zinc-blende CdTe (space group F-43m, #216), vacancy on the Cd sublattice neighboring a vacancy on the Cd sublattice, minimum-energy configuration at every charge state; r²SCAN (remark: not checked against measurements); lowest principal value of the defect elastic dipole, q = -2, Fermi energy at the valence-band maximum (expansion positive): -13.2 eV; intermediate principal component of the defect elastic dipole in charge state -2, Fermi energy at the valence-band maximum, positive for a defect that expands the host: -8.8 eV; P_max(q = -2, EF = E_VBM), largest eigenvalue of the elastic dipole tensor (positive = expansion): -7.9 eV
amorphous indium zinc oxide with an atomic In:Zn ratio of 1:3, O atom (bonded to 1 In and 3 Zn; 3.28 Å from the defect) at an O vacancy (charge +2; the missing O was bonded to 1 In and 3 Zn; nearest metals Zn at 2.2 Å, Zn at 2.2 Å, In at 2.6 Å, Zn at 2.6 Å and Zn at 3.5 Å); r²SCAN (remark: not checked against measurements; a learned potential made the glass; without the cell's charged background, about 0.2 eV higher per unit of positive charge; with the core hole its sign may differ); initial-state O 1s binding energy relative to the average for oxygen in the defect-free film: 0.24 eV; initial-state chemical shift of the O 1s XPS binding energy from the same atom's defect-free value: 0.35 eV
BH3(ads) → BH2(ads) + H(ads) on Ru(0001) at a Cl precoverage of 6.9 nm⁻², A = 1.02 nm²; r²SCAN+rVV10//rev-vdW-DF2 (remark: the same calculation in rev-vdW-DF2 missed its lab check on clean surfaces' barriers; the saddle has no imaginary mode on a rigid slab; the saddle is mainly another motion than the bond's breaking); activation energy from the adsorbed reactant: 0.13 eV; reverse reaction barrier with respect to separately adsorbed products: 0.55 eV; transition-state destabilisation relative to the clean surface, both energies referenced to the gas (positive = less stable): 1.44 eV
amorphous In-Zn oxide (In:Zn = 5:1), O atom (bonded to 4 In; 2.78 Å from the defect) at an O vacancy holding two H (charge 0; as two H on metals; the missing O was bonded to 2 In and 1 Zn; nearest metals Zn at 2.0 Å, In at 2.2 Å, In at 2.5 Å, Zn at 2.7 Å and In at 3.5 Å); HSE06 on r²SCAN geometries (remark: such values missed their lab check; a learned potential made the glass; includes a lasting rearrangement of the glass); ¹⁷O quadrupolar coupling constant C_Q: 2.22 MHz
polar orthorhombic (Pca2_1) HfO2, Gd on 12.5% of cation sites, Si on 6.25% of cation sites, compensating O vacancies on 3.12% of O sites, 0 GPa, one Hf26Gd4Si2O62 quasirandom supercell, spatially uniform +P to −P switching, tetragonal pathway; r²SCAN (remark: not checked against measurements; the polar phase is strongly distorted; includes an atom's hop to another site; the tetragonal structure is distorted); activation barrier for ferroelectric switching: 79.6 meV per formula unit; end-point energy difference of the switching path (final minus initial) at fixed dopant arrangement: 17.7 meV per formula unit; switched charge density along c divided by two (Ps): 33.5 μC/cm²
aqueous cleavage of the Si-O bond of SiF-O at a corner of the cube Si8O12, whose other corners bear H (a cluster model of SiO2) by HF with H3O⁺, associative mechanism, 3 additional explicit waters, preformed etchant complex at 1 mol/L; LC-ωPBE-D3(BJ)/SMD//B3LYP-D4 (remark: this method missed its lab check; the change with temperature is unreliable); decadic logarithm of the Eyring–Polanyi rate per bond in s⁻¹ at 80 °C with the pre-formed etchant complex at 1 mol dm⁻³: -0.3
F/NH-terminated β-Si3N4(0001) (6.0 F/nm², 6.0 NH/nm²), ligand transfer F* + SiHCl(CH3)2 → Cl* + SiHF(CH3)2, which hands Cl to a top Si atom (originally bonded to 3 N and 1 F), cell area 1.50 nm²; r²SCAN+rVV10 (remark: not checked against measurements); pre-reaction adsorption energy, negative for a bound state: -0.53 eV; E_rxn, isolated reactants to isolated products: 0.26 eV; energy change from the separated reactants to the products as adsorbed, desorption not included: -0.23 eV; E_des of the gaseous product: 0.49 eV
InAs (F-43m) at a substitutional Al doping level of 5.6×10²⁰ cm⁻³ (In-site dopant fraction x = 3.12%), without spin-orbit coupling, r2SCAN+rVV10 cell size and shape kept as before doping, periodically spaced neutral dopants; LAK on r²SCAN geometries (remark: not checked against measurements); free carriers per dopant in the host bands: 0.00
the reaction AlH(N(CH3)3)* → Al(N(CH3)3)* + H* on Al-terminated D023-ZrAl3(110); optB88-vdW//rev-vdW-DF2 (remark: the same calculation in rev-vdW-DF2 missed its lab check); activation energy from the adsorbed reactant: 0.36 eV
amorphous gallium zinc oxide with an atomic Ga:Zn ratio of 1:5, O atom (of those within 4 Å) whose 1s level changes most at an O vacancy (charge +2); r²SCAN with a full core hole (remark: such values missed their lab check; a learned potential made the glass; some sites include a lasting rearrangement of the glass); shift of the O K-edge absorption centroid relative to the same atom without the defect, mean over the 3 sites bonded to 3 Zn: 0.04 eV; shift of the O K-edge absorption centroid relative to the same atom without the defect, mean over the 7 sites bonded to 4 Zn: 0.01 eV
Pbcn Hf0.5Zr0.5O2 (011) slab in vacuum (8 cation layers), cations ordered in alternating Hf and Zr planes, 2 H2O added to each face of the 38 Å² surface cell, Miller indices for a 4.9 × 5.7 × 5.2 Å cell; PBEsol on r²SCAN+rVV10 geometries (remark: not checked against measurements; it may have no barrier to the lower form; sensitive to the arrangement of H; only metastable); absolute electrostatic potential energy difference between the vacuum regions on either side of the slab: 0.12 eV
short-circuited Ru(0001)/Hf0.5Zr0.5O2(111)/Ru(0001) capacitor with a polar Pca2_1 film, 6 cation planes thick, ordered alloy, hcp Ru strained to fit the film, abrupt single-domain model, polarization counted from cubic fluorite, with W in place of the metal of the electrode's first plane at its top interface; LDA on r²SCAN+rVV10 geometries (remark: not checked against measurements; such voltages were far off in lab checks, mostly with the wrong sign); (φn^top − φn^bottom)/e at zero displacement field: -0.43 V
adsorbed BF3 on clean In0.5Ga0.5As(110), undissociated, 0.69 molecules/nm²; rev-vdW-DF2//r²SCAN+rVV10 (remark: the same calculation in r2SCAN+rVV10 missed its lab check; the alloy is an ordered stand-in); adsorption energy (negative if bound): -0.48 eV
•Ge≡Ge3 defect near the GeO2/Ge(110) interface, 0.9 Å into the Ge from interface 1, total charge 0, reaction: Ge• + H2 → Ge-H + H; LC-ωPBE (remark: one path at one site in one model; the released atom ends up bonded, not free; may include a change elsewhere in the stack; not checked against measurements); forward reaction barrier: 1.41 eV; reverse activation energy: 1.54 eV; reaction energy, ΔE: -0.12 eV
otherwise H-covered Ge(110), reaction BCl3(g) → BCl2* + Cl* (dissociative adsorption) at two bonded surface atoms (bare Ge and bare Ge), 1.36 nm² cell; r²SCAN+rVV10; ZPE contribution to the surface reaction barrier Ea, referenced to the adsorbed reactant: -0.01 eV; zero-point vibrational energy (ZPVE) correction to the TS energy, relative to the separated reactants: 0.00 eV; ZPE contribution to the adsorption energy of the precursor state before reaction: 0.01 eV; zero-point energy correction to the reaction energy from the separated reactants to the product: 0.03 eV
the product complex of the gas-phase silylation Ir(cod)Cp + SiH4 → Ir(SiH3)(cod) + CpH, singlet; cod: 1,5-cyclooctadiene; ωB97X-D3(BJ); d(H–C) for the bond formed by the reaction: 1.10 angstrom; MBO of the H–C bond that forms in the reaction: 0.95
amorphous gallium zinc oxide with an atomic Ga:Zn ratio of 1:1, O atom (of a hydroxyl; neighbours Zn at 1.94 Å (which has 4 O), Zn at 2.08 Å (4 O), Zn at 2.20 Å (4 O); H at 0.968 Å; 0.97 Å from the defect) at interstitial H (charge +1; as a hydroxyl; nearest metals Zn at 2.3 Å, Zn at 2.4 Å, Zn at 2.4 Å, Zn at 2.6 Å and Ga at 3.6 Å), broadened by 1 eV, energy scale aligned to the experimental peak of ZnO; LAK with a full core hole on r²SCAN geometries (remark: such values missed their lab check; a learned potential made the glass); O K-edge XANES onset energy at σ = 0.25 Mb: 533.13 eV; absorption-weighted mean photon energy ⟨E⟩ at the O K edge from 528 to 548 eV: 539.08 eV; 1st peak energy in O K-XANES (of 2 peaks): 535.8 eV; O K-edge XAS peak position (peak 2 of 2): 541.2 eV
yttrium in place of an tungsten atom in amorphous W39Si23N38, site-averaged; r²SCAN (remark: not checked against measurements; a learned potential made the glass; some hops don't start from their lowest state; sites were chosen for an easy hop of the host's atom); activation barrier for a jump into an adjacent vacant W site: 1.34 eV
F⁻ attack on a Ge(OH)3-OGe(OH)3 cluster representing GeO2 with Ge–O bond rupture in aqueous medium, without additional explicit water molecules, etchant 1 mol L⁻¹, associative route; LC-ωPBE-D3(BJ)/SMD//B3LYP-D4 (remark: this method missed its lab check; the vibrations don't confirm a saddle; with so few waters the barrier may be far off); overall free-energy barrier ΔG‡ (25 °C, largest climb from the reactants or any earlier minimum): 62.2 kJ mol⁻¹; common logarithm of the transition-state theory (TST) rate per bond per second in 1 molar etchant at 25 °C: 1.9
tungsten-doped cubic SrTiO3 (space group Pm-3m), 6.25% Ti-site substitution, 1.0×10²¹ cm⁻³, without spin-orbit coupling, periodic arrangement of neutral dopant atoms, undoped bulk r2SCAN cell dimensions; LAK on r²SCAN geometries (remark: the same calculation in HSE06 missed its lab check); EF − E_VBM: 2.829 eV; electron Drude effective mass: 0.801 mₑ; unscreened plasma energy ħω_p: 1.90 eV
wurtzite ZnO (space group P63mc, #186), Cu dopant on a Zn site neighboring a vacancy on the O sublattice, charge 0, spin 1/2, about Cs symmetry, nucleus: Zn with 3 O at 2.01 Å, 3.03 Å from the atom with the most spin, mean of 2 alike; r²SCAN on HSE06 geometries (remark: this charge is never the stable one; the isotropic part lacks core polarization); isotropic part of the zinc-67 hyperfine coupling: -0.37 MHz; b(⁶⁷Zn) (hyperfine convention A∥ = a + 2b): -0.07 MHz
OH-terminated α-cristobalite SiO2(101) with 4.9 single Si-OH groups per nm², band of the Si-O stretch of O bonded to Hf and Si (mixed with the rock of CH3 bonded to C; one mode per cell) at the reacting site after the step O-HfCl3* + iPrOH → O-HfCl2(OiPr)* + HCl (earlier: HfCl4 binds at O-H and loses Cl as HCl), simulation cell of 1.6 nm²; GGA-PBEsol (remark: not checked against measurements; another conformer than in r2SCAN+rVV10; the product may have lower forms; rough, from few k-points); IR intensity per cell summed over both in-plane directions: 130 km/mol
gas-phase ligand exchange Ir(cod)Cp + AlCl3 → Ir(cod)Cl + AlCpCl2, cod: 1,5-cyclooctadiene; ωB97X-D3(BJ); entropy change of the reaction at 298 K and 1 bar: 35.7 J/(mol K); zero-point energy difference (products minus reactants): -0.9 kJ mol⁻¹
baddeleyite-type HfO2, Sr dopant on a Hf site neighboring a Ta dopant on a Hf site, charge -2, spin 1/2, about C1 symmetry, nucleus: O with 1 Hf at 1.98 Å, 1 Ta at 2.00 Å and 1 Sr at 2.43 Å, 2.0 Å from the atom with the most spin; r²SCAN on HSE06 geometries; net spin within the atom's Voronoi cell: 0.039 electrons
Nb at the Ru/TiN coincidence phase boundary, (0001) plane of Ru against the Ti-terminated (111) plane of TiN, solute coverage 1 atom per 1.01 nm², 16:13 coincidence cell, 13.9° rotation, TiN strained 0.3% and 0.3%; GGA-PBEsol (remark: the same calculation in r2SCAN missed its lab check; an idealized interface, with no sites tried inside the TiN; the conductor would break within itself first); Rice-Wang change in work of separation per solute atom, solute on the TiN fracture surface (negative if embrittling): 2.49 eV
AlN(0001), with three F for every four top Al atoms, surface Al atom (bonded to 3 N, and to S of the adsorbate; 1.7 Å below the adsorbate-free surface's top heavy atom) beside intact adsorbed H2S, coverage 1.00 per nm²; r²SCAN ΔSCF on r²SCAN+rVV10 geometries (remark: its lab check passed, but had no case like this; the slab has an unscreened polarization field; the slab's own field lowers the top's lines by roughly 0.55 eV against the substrate's; its calibration, in a metal, may not carry over; a bond of the surface opens); EB(Al 2p3/2) (adsorbate-free surface E_vac = 0, calibrated to one experimental line): 80.19 eV
ZnInGaO4 (space group R3m, #160), vacant O lattice site, modeled as an ordered structure, defect of charge +2 at the oxygen site surrounded by 1 Zn and 3 In atoms; r²SCAN + T-matrix (remark: not checked against measurements; the defect's scattering is probably a little low; a charged defect's resonance can depend on the cell's size; the real, disordered material conducts heat much less well; a lower structure may have been missed; this charge state may not be the stable one); minimum resonant phonon-scattering frequency, sharp or broad, from the phase shifts δ(ω): 2.3 THz
SiO2/4H-SiC structure (polar faces) after nitridation, C atom (bonded to 4 Si at 1.89 to 1.90 Å; 3.2 Å from the defect's centre; 3.2 Å into the 4H-SiC from the interface at the C face (000-1) of 4H-SiC) at interstitial H (charge +1; 2.3 Å into the 4H-SiC from the interface at the C face (000-1) of 4H-SiC) in a stack; PBEsol ΔSCF on HSE06 geometries (remark: atoms' shifts narrowly missed their lab check; one small model of the interface); ΔEB(C 1s) relative to the mean EB inside the 4H-SiC without the defect: 0.42 eV; carbon 1s chemical shift excluding final-state screening, referred to the average photoemission line inside the defect-free SiC (4H polytype): 0.44 eV; final-state contribution to the C 1s core-level shift relative to the mean line inside defect-free 4H-SiC: -0.02 eV
bare Pd(111), Si atom (in Cl3Si; bonded to 3 Cl, and to 3 Pd of the surface) of reacted Si2Cl6 (split into Cl3Si (on Pd), 2 × Cl (on Pd) and ClSi (on Pd)), coverage 0.95 per nm²; r²SCAN ΔSCF on r²SCAN+rVV10 geometries (remark: not checked against measurements; other products may be lower); work-function-corrected Si 2p3/2 BE shift (adsorbate-free surface Φ added) relative to Si bonded to 3 Cl and Si in gas-phase Si2Cl6: -2.83 eV; initial-state term of ΔEB(Si 2p3/2) relative to Si bonded to 3 Cl and Si in gaseous Si2Cl6 (adsorbate-free work function φ added to the surface EB): -0.27 eV; final-state contribution ΔE_final to the Si 2p3/2 BE shift from Si bonded to 3 Cl and Si in gaseous Si2Cl6 (vacuum-referenced by adding the adsorbate-free surface's work function): -2.56 eV
cubic Y2O3 (space group Ia-3), Mn on Y's site, charge -1, spin 5/2, on the Y site with 6 O at a mean 2.28 Å, about S6 symmetry; r²SCAN on HSE06 geometries; total spin population on the Mn atoms: 4.67 electrons; total spin population on the O atoms: 0.30 electrons; total spin population on the Y atoms: 0.03 electrons
amorphous SiC:H with a hydrogen content of 42 at.% (simulation cell Si40C44H60), reaction Si-H + HBr → Si-Br + H2 of one molecule with one Si-H bond, at one 1.49 Å bond picked for a low product, with the attacked Si bonded to 1 H and 3 C, and the leaving H to 1 Si, in the product; r²SCAN+rVV10 (remark: the glass is a bond-switching model); partial charge of the attacked silicon from Bader analysis: 2.72 e; atoms-in-molecules (AIM) net charge of the molecule's bromine: -0.71 e
HfO2/SiO2/(001) Si heterostructure, Si atom (bonded to 1 H at 1.60 Å, 2 O at 1.67 to 1.75 Å and 2 Si at 2.32 to 2.38 Å; bonded to the added H; 0.5 Å into the Si from the Si/SiO2 interface at the channel's upper face) at interstitial H (charge -1; 0.9 Å into the Si from the Si/SiO2 interface at the channel's upper face) in a stack; HSE06 ΔSCF (remark: atoms' shifts narrowly missed their lab check; one small model of the interface; the frozen core made Si's shifts 12% too large in test molecules); Si 2p core-level shift relative to the same atom in the defect-free structure: -1.19 eV